Compound  Space group  System  Theory  Remark  Result
gaseous Ru(CO)(NH3)  -  name: ammine(carbonyl)ruthenium  ωB97M-V//ωB97X-D3(BJ)  -  ΔE_relax (anion, neutral geometry → anion geometry) -0.04 eV
HfSiO4  I41/amd  substitutional N impurity at the O site, charge +3, spin 1, about C1 symmetry, nucleus: Si with 4 O at 1.58 to 1.77 Å, 2.4 Å from the atom with the most spin  HSE  this charge is never the stable one; a lower, rearranged state exists  Voronoi atomic spin population ρ 0.019 electrons; s-orbital spin population in the atom's PAW sphere 0.004 electrons; integrated p spin density inside the atomic PAW sphere 0.008 electrons; d contribution to the site's PAW-sphere spin magnetisation 0.005 electrons
Ge-Ge bond-breaking attack of HF2⁻(aq) on the GeH(OH)2-GeH3 cluster model of germanium  -  explicit solvation by 3 further H2O, 1 mol dm⁻³ etchant, by an associative mechanism  LC-ωPBE-D3(BJ)/SMD//B3LYP-D4  this method missed its lab check  Gibbs free energy of the reactant complex relative to the separated reactants at 25 °C 25.2 kJ/mol; G_rel of the 1st TS (forming Ge–F bond, 25 °C, zero at separated reactants) 46.0 kJ/mol; free energy of intermediate 1 (adduct) at 25 °C with respect to the separated reactants 41.0 kJ/mol; Gibbs free energy of TS2 (Ge–Ge bond cleavage) relative to the separated reactants at 25 °C 142.3 kJ/mol; free energy of intermediate 2, with the bond cleaved and a new group on the centre, relative to the isolated reactants at 25 °C 135.6 kJ/mol; Gibbs free energy of TS3 (2 H transfers) relative to the separated reactants at 25 °C 132.9 kJ/mol
the reaction BH2N(C(CH3)(NCH3))(CH3)* → Me-amd* + BH2* on Ir(111)  -  Me-amd: N,N'-dimethylacetamidinate  r²SCAN+rVV10//rev-vdW-DF2  not checked against measurements; a bond is so stretched that an adsorbate may be little more than its pieces  ΔE_rxn (species adsorbed separately) 0.09 eV
2H-WSe2  -  substitutional Cd impurity at the W site  HSE  -  trap level Et − Ev (0/-) 0.40 eV; trap depth Ec − Et (0/-) 1.11 eV; trap level Et − Ev (-/2-) 1.21 eV; trap depth Ec − Et (-/2-) 0.31 eV
gas-phase reaction Al(CH3CH(CH3)O)(CH3)2 + SiF(OH)(OSiH3)2 → Al(OSiF(OSiH3)2)(CH3)2 + CH3CH(CH3)OH  -  second reactant: a molecular model of a silanol beside a fluoride; surface modeled: silica  ωB97X-D3(BJ)  the new group bends back onto the metal, which a surface may not allow  distance between the newly bonded Al and O atoms in the first product 1.73 Å; Al–O Mayer bond order in the first product (new bond) 0.98; net atomic charge of Al in the first product by Hirshfeld partitioning 0.57 e
F in place of one Ru atom 2.1 Å below the Ru(0001) surface  -  -  RPBE on rescaled rev-vdW-DF2 geometries  the same calculation in rev-vdW-DF2 missed its lab check on pure metals  F-for-Ru substitutional energy with μ(F) = E(HF, gas) − ½E(H2, gas) and μ(Ru) = E(solid Ru) per atom 4.65 eV; ΔE_seg (this site minus the equivalent site at 4.2 Å depth) 0.07 eV
alpha-quartz SiO2  P3221  N on O's site next to interstitial H, in its lowest form at each charge  HSE  the supercell may bias an open shell's anisotropy; not checked against measurements  formation energy shift per percent of tensile biaxial (001) strain, q = +1, at EF = EV 0 meV/%; lowest slope of formation energy vs. tensile strain among defect orientations, uniaxial stress along [100], charge +1, Fermi level at the valence band maximum -10 meV/%; max ∂E_form/∂ε for [100] uniaxial stress, tension positive, maximum taken over orientations, charge state q = +1, εF = VBM 12 meV/%
the gas-phase dissociation Rh(CO)(CNMe) → Rh(CO) + CNMe  -  CNMe: methyl isocyanide  r²SCAN-D4//ωB97X-D3(BJ)  not checked against measurements  bond dissociation energy at 0 K 1.98 eV
wurtzite GaN  P63mc  interstitial Fe, charge +2, spin 2, about Cs symmetry, nucleus: N with 1 Fe at 1.93 Å and 4 Ga at 1.99 to 2.20 Å, 1.93 Å from the atom with the most spin  DD-PBE0 on HSE06 geometries  -  isotropic ¹⁴N hfcc 4.44 MHz; ¹⁴N anisotropic hyperfine constant b (A∥ = a + 2b) 0.19 MHz; ¹⁴N quadrupole coupling constant e²qQ/h -0.27 MHz; Voronoi atomic spin population ρ 0.191 electrons
bare TiSi2 (001) substrate (C54 phase)  -  F atom (bonded to C; F-C 1.34 Å; one of 2 alike) of intact adsorbed hexafluoroacetylacetone (enol), surface concentration Γ = 0.64 nm⁻²  r²SCAN on r²SCAN+rVV10 geometries  the thin slab distorts; the surface is metastable, as it has a lower form  ground-state QTAIM charge of F -0.66 e; net Bader charge of the core-ionized fluorine atom, core-hole charge included 0.04 e; adsorbate Bader electron gain in the core-hole state (overstates charge transfer) 0.44
α-Al2O3  -  substitutional P impurity at the O site, net charge -1 per defect, number density 1 x 10^20/cm^3, scattering by free charge carriers excluded  PBEsol (partly with r²SCAN force constants) + T-matrix and Boltzmann transport  the same calculation in r2SCAN missed its lab check on dopants that give free carriers  mean phonon-defect scattering rate τ⁻¹ at 2 THz from the mass perturbation VM alone 0.025 ns⁻¹; mean phonon-defect scattering rate τ⁻¹ at 3 THz from the mass perturbation VM alone 0.14 ns⁻¹; mean phonon-defect scattering rate τ⁻¹ at 4 THz from the mass perturbation VM alone 0.49 ns⁻¹; mean phonon-defect scattering rate τ⁻¹ at 6 THz from the mass perturbation VM alone 4.1 ns⁻¹; mean phonon-defect scattering rate τ⁻¹ at 8 THz from the mass perturbation VM alone 14 ns⁻¹; mean phonon-defect scattering rate τ⁻¹ at 12 THz from the mass perturbation VM alone 27 ns⁻¹
electron-induced fragmentation of a free SiF3(OCH2CF3) molecule into SiF3 + OCH2CF3⁺ + 2e⁻ with the ion in a rearranged structure  -  -  PBE0-D3(BJ)//ωB97X-D3(BJ)  not checked against measurements  thermodynamic threshold energy at 0 K 13.03 eV
gaseous Mo(CO)3(PH3)⁺  -  cation of: tricarbonyl(phosphine)molybdenum  ωB97M-V//ωB97X-D3(BJ)  -  2S+1 (ground state) 2
gaseous SbH2Ph  -  name: dihydrido(phenyl)antimony  ωB97X-D3(BJ)  -  Hirshfeld charge on Sb 0.21 e; Hirshfeld charge per terminal H on the central Sb atom -0.06 e; Hirshfeld charge on the phenyl ligand -0.09 e
InGaZnO4 quenched into the amorphous state at 270 K ps⁻¹  -  O atom (bonded to 2 In and 2 Zn; 2.77 Å from the defect) at an O vacancy holding one H (charge -1; as H on metal; the missing O was bonded to 2 In, 1 Ga and 1 Zn; nearest metals Zn at 1.8 Å, In at 1.8 Å, Ga at 1.9 Å, In at 2.7 Å and Ga at 3.3 Å)  LAK on r²SCAN geometries  such values missed their lab check; a learned potential made the glass; it may ionize in a larger cell; metals trap two of the electrons, and in HSE06 such forms are almost never as stable as charge +1; includes a lasting rearrangement of the glass  oxygen-17 quadrupolar coupling C_Q -3.66 MHz
adsorbate-free Cu(100) surface  -  ordered monolayer of the carboxylic acid C9H18O2 (R-COOH → RCOO* + ½ H2, R = octyl), 5.26 × 10¹⁴ molecules/cm², 2 per cell  BEEF-vdW on rev-vdW-DF2 geometries  not checked against measurements  SAM formation energy per molecule vs the unfunctionalized surface and gas-phase precursor (negative if exothermic) -1.05 eV; substrate work function before coating 4.74 eV
Al(N(CH3)2)2* + TaBr5* → Al(N(CH3)2)2Br* + TaBr4* on the Al-terminated Al3Ta(110) surface  -  -  RPBE//rev-vdW-DF2  only an estimate, as no saddle converged; further bonds break past the saddle  transition-state energy relative to the separately adsorbed reactants 0.38 eV
TiN(111), with a full layer of O in the places of the next N, and H on one O in three  -  reaction O-H* + AlMe2(OiPr) → O-AlMe2* + iPrOH (AlMe2(OiPr) = isopropoxodimethylaluminium), 0.93 nm² cell, gas at 10 Pa  transition-state theory on optB88-vdW//r²SCAN+rVV10  r2SCAN+rVV10 missed its lab check on sticking probabilities; an upper limit; no saddle was found; with estimated vibrations  log10 of the net turnover frequency in s⁻¹ at 150 °C, neglecting competing reactions 4.4; log10 of the net turnover frequency in s⁻¹ at 250 °C, neglecting competing reactions 4.3; log10 of the net turnover frequency in s⁻¹ at 350 °C, neglecting competing reactions 4.3; log10 of the net turnover frequency in s⁻¹ at 450 °C, neglecting competing reactions 4.2
gas-phase ion-pair formation e⁻ + Ir(EtCp)(CO)2 → Ir(CO)2⁻ + EtCp⁺ + e⁻  -  -  B2GP-PLYP-D3(BJ)//ωB97X-D3(BJ)  not checked against measurements; a ground state's spin is unsure  thermodynamic threshold energy at 0 K 9.88 eV
wurtzite GaN with 50% Sc on the cation sublattice  -  (0001)-oriented film at -3% biaxial strain, single Ga24Sc24N48 special quasirandom structure, monodomain  r²SCAN+rVV10  not checked against measurements  C11 281 GPa; C12 160 GPa; C13 137 GPa; C33 233 GPa; C44 61 GPa
V_O defect in the interface region of a-ZrO2 on a-Al2O3  -  d = 3.1 Å from interface 2 into a-ZrO2, local coordination 2 × Zr  HSE  one site in one model; the glass itself may hold the carrier; not converged with the cell's size; this method missed its lab check; includes rebonding  vertical transition level relative to the a-ZrO2 valence band maximum, q = 0 → +1 3.48 eV; E_relax after vertical transition (0 → +1) 1.00 eV; mass-weighted atomic displacement on charge capture or emission, ΔQ (+1/0) 4.5 amu^½ Å
HfCl4 on AlN(0001) where there are three F to every four outermost Al atoms  -  molecular adsorption, coverage 1.00 nm⁻²  r²SCAN+rVV10  the slab has an unscreened polarization field; a bond of the surface opens  Bader charge on the adsorbate (net, positive for electron loss) 0.01 e; vacuum energy level shift on adsorption 0.68 eV
polar orthorhombic Hf0.5Zr0.5O2 (space group 29) with cation-site Dy at 18.8% and compensating O vacancies on 4.69% of the O sublattice  -  unstressed, one Hf13Zr13Dy6O61 special quasi-random structure, single-domain, long axis labelled 1, positive 3 along the polarization relative to the fluorite parent phase  GGA-PBEsol  not checked against measurements; the polar phase is strongly distorted; a more distorted form of the stress-free polar phase is lower  C44 41 GPa; C55 63 GPa; C66 73 GPa
gas-phase ion-pair formation e⁻ + SiMe3(NEtMe) → SiMe2(NEtMe)⁺ + CH3⁻ + e⁻  -  -  r²SCAN-D4//ωB97X-D3(BJ)  not checked against measurements  thermodynamic threshold energy at 0 K 9.11 eV
CH2CHCH(CH2)O* + O* → CH2CH(O)CHCH* + OH* step on the (110) surface of Mo  -  -  optB88-vdW//rev-vdW-DF2  the same calculation in rev-vdW-DF2 missed its lab check  transition-state energy relative to the separately adsorbed reactants 1.33 eV
W–CH3NCH2 bond cleavage in adsorbed W(CH3NCH2), giving W* + CH3NCH2*, on W(110)  -  -  rev-vdW-DF2  this method missed its lab check  activation energy from the adsorbed reactant 0.55 eV
the aqueous reaction Si(NH2)3(N(SiH3)2) + H3PO4 → Si(NH2)3(OP(O)(OH)2) + SiH3(NHSiH3)  -  undissociated molecules at 1 mol/L in pure water, no explicit solvent  LC-ωPBE-D3(BJ)/SMD//B3LYP-D4  checked against only a few measurements  free energy of reaction ΔGr (T = 25 °C) -76.0 kJ/mol
LiAg2Ge  Fm-3m  averaged over orientations, single crystal with fully diffuse surfaces  r²SCAN + a Boltzmann size-effect model  not checked against measurements; its bulk resistivity comes from a calculation that missed its lab check; the phonons aren't converged  295 K resistivity of a 5 nm-thick film 24.4 μΩ-cm; 295 K resistivity of a 10 nm-thick film 18.9 μΩ-cm; 295 K resistivity of a 20 nm-thick film 16.0 μΩ-cm; 295 K resistivity of a 50 nm-thick film 14.3 μΩ-cm
bimolecular gas-phase addition step H2 + WOF4 → WH(OH)F4  -  -  transition-state theory with Eckart tunneling on CCSD(T)//ωB97X-D3(BJ)  not checked against measurements; may be far slower at low pressure; its basis overbinds saddles with such heavy atoms, so the barrier is probably too low  log₁₀[k∞(100 °C)/(cm³ molec⁻¹ s⁻¹)] -39.7; log₁₀[k∞(200 °C)/(cm³ molec⁻¹ s⁻¹)] -34.0; log₁₀[k∞(300 °C)/(cm³ molec⁻¹ s⁻¹)] -30.1; log₁₀[k∞(400 °C)/(cm³ molec⁻¹ s⁻¹)] -27.4
one Sc atom on defect-free freestanding single-layer 1H-TaS2  -  -  rev-vdW-DF2  not checked against measurements  cross-layer diffusion barrier starting at the landing site 4.32 eV
reaction AlH(CH3)2* + RhCl(PF3)2* → AlH(CH3)2Cl* + Rh(PF3)2* on the Al/Rh-terminated RhAl(110) surface  -  -  optB88-vdW//rev-vdW-DF2  the same calculation in rev-vdW-DF2 missed its lab check; a bond is so stretched that an adsorbate may be little more than its pieces; the barrier may be far too high, as the path may not begin at the reactant's lowest pose; only an estimate, as no saddle converged  transition-state energy relative to the separately adsorbed reactants 1.51 eV